We ran GGA-PBE on Ta$_{2}$ScLaS$_{8}$ [Cm, #8] and found that its cell length a is 18.16 Å, its b is 4.835 Å, its cell parameter along the c axis is 6.751 Å, its volumetric mass density is 4.515 g cm⁻³, its average nearest-neighbour interatomic distance is 2.416 Å and its conventional unit-cell parameter β is 95.42 deg.

When NiPtK$_{4}$H$_{4}$ [P4/mmm, #123] (-3% [110] uniaxial strain, lateral dimensions fixed) is calculated with GGA-PBE (remark: doubtful: the gap is so narrow that the bands may be crossed or inverted), the calculated smallest valence-to-conduction band gap at the same k-point is 0.065 eV.

When In$_{2}$SnGeO$_{6}$ [P$\bar{6}$m2, #187] (at 16 gigapascals) is calculated with GGA-PBE, the cell length a is 3.440 Å, the volumetric mass density is 6.957 g cm⁻³, the average nearest-neighbour interatomic distance is 2.052 Å and the average nearest-neighbor distance at the 3-coordinate Sn site is 1.986 Å.

When Cd4Se3Te [P3m1] is calculated with GGA-PBEsol, the formation energy from the elements is -0.5 eV per atom.

We ran rSCAN on Cu$_{5}$Li$_{3}$ [P3m1, #156] and found that its electronic DOS in a window of about ±0.2 eV centered on the Fermi energy is 0.316 states/eV per atom.

When ZnCdLi$_{2}$P$_{2}$ [R3m, #160] (+2% (0001) biaxial strain) is calculated with GGA-PBEsol, the calculated smallest valence-to-conduction band gap at the same k-point is 0.857 eV.

When In$_{3}$P$_{2}$As [I$\bar{4}$m2, #119] is calculated with GFN1-xTB (tight binding), the stiffness matrix element C44 is 26.13 GPa, the ν$_{H}$ is 0.349, the estimated Vickers hardness (empirical correlation) is 3.150 GPa, the speed of sound (longitudinal, polycrystalline) is 4.279 km s⁻¹, the transverse elastic wave velocity in the polycrystal is 2.058 km s⁻¹ and the Debye temperature from elastic constants is 229.5 K.

When Zr6Au2Cu [C2/m] (+1.2% shear strain between [010] and [100]) is calculated with EAM (force field) (remark: doubtful: it relaxed to a cell whose proportions differ from the given one's by over 8%), the strain energy is 0.092 meV/atom and the shearing stress is 0.116 GPa.